Calculated properties

Q: What does PBE0-D3(BJ) give for gaseous FeCp2?
A: The harmonic wavenumber of the strongest infrared band is 842 cm-1.